formula; symmetry; case; functional; result
ordered InP0.5Sb0.5; P3m1; -; PBEsol; "lattice parameter a 4.368 Å; c-axis length 7.220 Å; mass per unit volume 5.322 g/cm3; nearest-neighbor distance averaged over all atoms 2.622 Å"
ordered Ge0.5Si2.5N4; Pm; -2.4% (100) biaxial strain; PBEsol; "lattice parameter a 7.738 Å; cell length b 2.868 Å; c-axis length 7.516 Å; mass per unit volume 3.691 g/cm3; nearest-neighbor distance averaged over all atoms 1.725 Å; shortest Ge–neighbor distance in the first coordination shell 1.777 Å"